Simulation summary

crystal  space group  method  magnetic moment [μB/atom]
KHCl<sub>2</sub>  #58  r2SCAN+rVV10  0.00